{"compound": "atomic oxygen on the Pt–Pt–Pd(111) surface strained by -2%", "method": "r2SCAN (our DFT code, four layers)", "oxygen adsorption energy (θ = 1/4 ML) [eV]": -1.01, "Δφ(θ = 1/4 ML) [eV]": 0.03}
{"compound": "O/Ir(111) at +5% strain", "method": "the mean of r2SCAN and BEEF-vdW", "oxygen adsorption energy (θ = 1/4 ML) [eV]": -2.14, "differential adsorption energy of oxygen on going from 1/4 to 1/2 monolayer [eV]": -1.46, "E_ads(O) from 1/2 to 1 ML [eV]": -1.04, "Δφ(θ = 1/4 ML) [eV]": -0.05, "O–surface stretching frequency at 1/4 ML [cm-1]": 387, "energy to exchange the top two layers with adsorbed oxygen [eV atom⁻¹]": 0.00}
{"compound": "O* on +2%-strained Fe_ML/Pd/Fe(110)", "method": "PET-MAD (a learned potential)", "oxygen adsorption energy (θ = 1/4 ML) [eV]": -5.89, "differential adsorption energy of oxygen on going from 1/4 to 1/2 monolayer [eV]": -3.34, "E_ads(O) from 1/2 to 1 ML [eV]": -3.41, "O–surface stretching frequency at 1/4 ML [cm-1]": 505}
{"compound": "oxygen on a monolayer of Al on Al on Pd(111) at +8% strain", "method": "PET-MAD (a learned potential)", "oxygen adsorption energy (θ = 1/4 ML) [eV]": -5.55, "differential adsorption energy of oxygen on going from 1/4 to 1/2 monolayer [eV]": -5.85, "E_ads(O) from 1/2 to 1 ML [eV]": -6.44, "O–surface stretching frequency at 1/4 ML [cm-1]": 381}
{"compound": "O adsorbed on monolayer Pd on Os/Ru(0001)", "method": "r2SCAN (our DFT code)", "oxygen adsorption energy (θ = 1/4 ML) [eV]": -0.975, "differential adsorption energy of oxygen on going from 1/4 to 1/2 monolayer [eV]": -0.0468, "E_ads(O) from 1/2 to 1 ML [eV]": 1.15, "Δφ(θ = 1/4 ML) [eV]": 1.13, "O–surface stretching frequency at 1/4 ML [cm-1]": 449}
{"compound": "O/Zr(0001) at +0.8% strain", "method": "HSE06 (VASP)", "oxygen adsorption energy (θ = 1/4 ML) [eV]": -6.26, "Δφ(θ = 1/4 ML) [eV]": -0.23}
{"compound": "oxygen adsorbed on a single atomic layer of molybdenum on rhenium (0001)", "method": "r2SCAN (VASP, four layers)", "oxygen adsorption energy (θ = 1/4 ML) [eV]": -4.54, "differential adsorption energy of oxygen on going from 1/4 to 1/2 monolayer [eV]": -4.41, "Δφ(θ = 1/4 ML) [eV]": -0.11, "O–surface stretching frequency at 1/4 ML [cm-1]": 528}
{"compound": "oxygen on a monolayer of Cu on Ru(0001)", "method": "PET-MAD (a learned potential)", "oxygen adsorption energy (θ = 1/4 ML) [eV]": -2.83, "differential adsorption energy of oxygen on going from 1/4 to 1/2 monolayer [eV]": -1.90, "E_ads(O) from 1/2 to 1 ML [eV]": -0.459, "O–surface stretching frequency at 1/4 ML [cm-1]": 388}